DFT results

We ran DFT-PBE on CsRbGa2S4 (C2) and found that its cell length a is 7.756 Å, its b lattice parameter is 12.02 Å, its c-axis lattice parameter is 5.995 Å, its density is 3.166 g/cc, its ⟨d<sub>NN</sub>⟩ is 2.652 Å and its β (conventional cell) is 114.2 °.
We ran DFT-PBE on the Co<sub>Mn</sub> defect in L10 IrMn (P4/mmm) (1/16 substitution) and found that its cell length a is 2.708 Å, its c-axis lattice parameter is 3.609 Å, its average of the 12 shortest interatomic distances from the doping site is 2.653 Å and its volume change per atom is -0.343 %.